Calculated properties

Compound  Symmetry  System  Method  Remark  Result  measured
Pb2ZnO2Cl2  C2/m  -  DFT-LDA  -  average volume per atom 18.9 Å³ per atom  -
WTiO$_{5}$  Cm  -  GAM  -  m$_{e}$* 0.77 m0  -
Al$_{4}$NP$_{2}$As  Pm  -  GFN1-xTB (tight binding)  -  average volume per atom 19.0 Å³ per atom  -
pyrite-type ZnO$_{2}$  -  [111] axis strained uniaxially by +3%  r2SCAN meta-GGA  -  calculated minimum direct energy gap 2.890 eV  -
RuLa$_{3}$Mg  Pm$\bar{3}$m  (001) plane strained biaxially by +0.5%  MS1  -  average volume per atom 33.8 Å³ per atom  -
RbKLu2P2O  I4mm  -  DFT (PBEsol)  -  formation energy -1.51 eV atom⁻¹  -
UKF$_{6}$  R$\bar{3}$  -  SevenNet-l3i5 (machine-learned potential)  -  average volume per atom 18.1 Å³ per atom  -
AlGaPAs  Pmm2  at a pressure of 1.5 GPa  GW (G0W0 from r2SCAN)  -  calculated E$_{g}$ 1.94 eV  -
Mn3Co2PtNi2  Fmm2  -2.4% biaxial strain in the (001) plane  DFT (PBEsol)  doubtful  maximum first-shell bond length around platinum 2.568 angstrom; strain along the (001) plane normal 2.228 %  -
MnP-type WP  -  -  r2SCAN meta-GGA  -  maximum first-shell bond length around tungsten 2.555 angstrom  -
Cu2GeSe3  Cm  -  r2SCAN meta-GGA  -  elastic Debye temperature θ$_{D}$ 214.4 K  Cu2GeSe3 (Imm2): Debye temperature = 170 K
CaReSb2  P4/nmm, no. 129  -  HSEsol  -  calculated E$_{g}$ 0.00 eV  -
Sc$_{4}$AsSe$_{4}$  C2/m  -  MS1  -  DOS within ~0.2 eV of E$_{F}$ 0.273 states/eV per atom  -
TiSi$_{2}$O$_{6}$  C2  -  r2SCAN meta-GGA  -  orientationally averaged effective hole mass (harmonic average) 2.792 m0  -
Ti4TaAl5  P4/mmm  +1.6% biaxial strain in the (001) plane  HSE06 hybrid DFT  -  DOS within ~0.2 eV of E$_{F}$ 0.469 states/eV per atom  -
Sc$_{2}$LuLaSe$_{6}$  P3m1  [1$\bar{1}$00] axis strained uniaxially by -4.5%  DFT (PBEsol)  -  orientationally averaged effective hole mass (harmonic average) 0.321 m0; strain energy -1.130 meV per atom; uniaxial stress (tension positive) 0.076 GPa  -